With HSE, we obtain for N_O (next to 1 Mg and 3 Sn) in MgSnO₂ (magnesium tin oxide) (Ama2, No. 40) (substituted fraction x = 1/16) a lattice constant a of 8.108 Å, a lattice constant b of 7.408 Å, a lattice constant c of 9.308 Å, a mean distance from the doped site to its 4 nearest neighbours of 2.098 Å and a change in volume per atom of 0.548 %. With r²SCAN, we obtain for the Ru-Cu-Al compound RuCuAl₂ (Fm3̄m, No. 225) a lattice constant a of 5.935 Å. Calculations on the Mg-Pt-In compound MgPtIn (I4mm, No. 107) with r²SCAN yield a lattice constant a of 3.483 Å, a lattice constant c of 8.849 Å, a density of 10.34 g/cm³, a mean distance to the nearest neighbour of 2.795 Å and a shortest distance between two atoms of 2.793 Å. Calculations on the Ti-Pt-Zn compound Ti₄Pt₅Zn (P4/mmm, No. 123) with r²SCAN yield a lattice constant a of 2.815 Å, a lattice constant c of 18.97 Å, a density of 13.61 g/cm³, a mean distance to the nearest neighbour of 2.741 Å and a shortest distance between two atoms of 2.693 Å. With HSE, we obtain for Se_S in CsRbS₂ (cesium rubidium sulfide) (Imm2, No. 44) (dopant: Se, 12.5%) a lattice constant a of 5.154 Å, a lattice constant b of 7.232 Å, a lattice constant c of 8.926 Å, a mean distance from the doped site to its nearest neighbour of 2.252 Å and a change in volume per atom of 1.750 %. With GGA-PBEsol, we obtain for Ti substituting for Sc (next to 3 In, 3 Sb and 2 Sc) in Sc10In3Sb3 (P-62m) (1 in 20) a lattice constant a of 8.330 Å, a lattice constant c of 5.943 Å, a mean distance from the doped site to its 8 nearest neighbours of 2.915 Å and a change in volume per atom of -1.096 %. Calculations on Cu_Hg in Cd₂HgZnTe₄ (cadmium mercury zinc telluride) (Pm, No. 6) (substituted fraction x = 1/4) with r²SCAN yield a lattice constant a of 7.426 Å, a lattice constant b of 4.489 Å, a lattice constant c of 7.860 Å, a mean distance from the doped site to its 4 nearest neighbours of 2.589 Å and a change in volume per atom of -2.328 %. Calculations on HfTeSe₄ (C2/m, No. 12) with r²SCAN+D3(BJ) yield a lattice constant a of 13.99 Å, a lattice constant b of 3.835 Å and a lattice constant c of 6.790 Å.